Calculated properties

aluminium nitride, defect pair of substitutional Ti on the Al site and substitutional Si on the Al site, charge -1, spin 3/2, about C1 symmetry, nucleus: Ti with 4 N at 2.07 to 2.24 Å, part of the defect and with the most spin
functional: r²SCAN on HSE06 geometries
remark: not checked against measurements
⁴⁷Ti quadrupolar coupling constant: 25.4 MHz

a bilayer of α-In2Se3-type Ga2Te3 (fourfold side down) sliding from AbBcA BaAcB to AbBcA CbBaC stacking, sites lettered from the bottom, anions in capitals
functional: optB86b-vdW
remark: not checked against measurements; rough, as the gap is nearly or fully closed; a layer's own planes slip at some shifts, so it may keep its form only by symmetry; sensitive to the choice of valence shells
interlayer binding energy (in AbBcA CbBaC stacking): 21.62 meV/Å²

HfO2(-111) (monoclinic, fluorinated, F coverage 18.3 nm⁻²), surface Hf atom (bonded to 3 O and 4 F, and to C of the adsorbate; 2.2 Å below the adsorbate-free surface's top heavy atom) beside intact adsorbed AlEt3, 0.76 nm⁻² coverage
functional: HSE06 ΔSCF on r²SCAN+rVV10 geometries
remark: its lab check passed, but had no case like this; the surface is metastable, as it has a lower form; partly dissociated, with a bond stretched by over 18%; its calibration, in a metal, may not carry over; a bond of the surface opens; less sure, as electrons probably drifted into a level that the hole pulls down; less sure for a transition metal in a compound
Hf 4f7/2 core ionization energy (relative to the vacuum level of the surface with no adsorbate, calibrated using one experimental peak): 24.44 eV

a shorted capacitor of wurtzite Al0.86Sc0.14N (0001) between N-ended NbN(111) electrodes, 8 cation planes thick, ordered alloy with zigzag chains of the rarer cation, rock-salt NbN strained to fit the film, single domain
functional: PBEsol on r²SCAN+rVV10 geometries
remark: the same calculation in r2SCAN+rVV10 missed its lab check; an electrode reconstructed; an interface reacted; includes any change in the interface's bonding
electron barrier change ΔΦn upon polarization switching (away from the electrode minus toward it): 0.55 eV